Crystal; Space group; Functional; Energy relative to anatase [meV/atom]
TiO2(B); #12; vdW-DF-cx; -1.03